{"formula": "heavily Tl-doped 4H-SiC (P6_3mc) with 6.25% substitution on the C sublattice (3.0×10²¹ cm⁻³)", "case": "charge-neutral periodic doping, hexagonal site bonded to 4 silicon atoms, cell fixed to the undoped r2SCAN lattice, dopant site symmetry 3m, no spin-orbit interaction", "xc": "TASK on r2SCAN geometries", "remark": "not checked against measurements; the structure may be peculiar to so small a cell; another form is close in energy, and other methods may prefer it", "theoretical mean energy of the Tl p in-gap level relative to the valence band maximum [eV]": 2.18, "theoretical bottom of the Tl p level in the gap, above the valence band edge [eV]": 1.50, "theoretical top of the in-gap Tl p band, measured from the valence band maximum [eV]": 2.89, "occupied fraction of the Tl p-like level inside the energy gap [%]": 81, "Tl p gap level, fraction on Tl [%]": 33}